{"formula": "TiMoSe3Te", "sg": "P3m1", "case": "neutral Te-on-Ti antisite (Te_Ti), 24-atom cell, from the pure elements", "xc": "r2SCAN meta-GGA", "remark": "doubtful: it includes the strain energy of another functional's geometry", "formation energy [eV]": 4.91}
{"formula": "Bi2InSe4I", "sg": "C2/m", "case": "neutral In-on-Bi antisite (In_Bi), 24-atom cell, from the pure elements", "xc": "r2SCAN meta-GGA", "formation energy [eV]": 0.15}
{"formula": "ThPtIn", "sg": "P-62m", "case": "neutral Pt-on-Th antisite (Pt_Th), 27-atom cell, from the pure elements", "xc": "mBEEF", "remark": "doubtful: it includes the strain energy of another functional's geometry", "formation energy [eV]": 2.39}
{"formula": "Pt5PbSi", "sg": "P4/mmm", "case": "neutral Pt-on-Si antisite (Pt_Si), 28-atom cell, from the pure elements", "xc": "TM", "remark": "doubtful: it includes the strain energy of another functional's geometry", "formation energy [eV]": 4.25}
{"formula": "SrRuIrGa2", "sg": "I-4m2", "case": "neutral Ga-on-Ru antisite (Ga_Ru), 25-atom cell, from the pure elements", "xc": "HSE06 hybrid DFT", "remark": "doubtful: it includes the strain energy of another functional's geometry", "formation energy [eV]": -0.88}
{"formula": "PdPt3Ge2", "sg": "Pmc21", "case": "neutral Pt monovacancy (V_Pt) (site 3 of 3), 24-atom cell, from the pure elements", "xc": "DFT (PBEsol)", "formation energy [eV]": 0.49}
{"formula": "LaAg2Al3", "sg": "P6/mmm", "case": "neutral Al interstitial (Al_i), 36-atom cell, from the pure elements", "xc": "BLYP", "remark": "doubtful: it includes the strain energy of another functional's geometry", "formation energy [eV]": 2.18}
{"formula": "Cs3GeF7", "sg": "P4/mbm", "case": "neutral Cs vacancy (6-fold site), 44-atom cell, from the pure elements", "xc": "r²SCAN+D3(BJ)", "remark": "doubtful: it includes the strain energy of another functional's geometry", "formation energy [eV]": 6.58}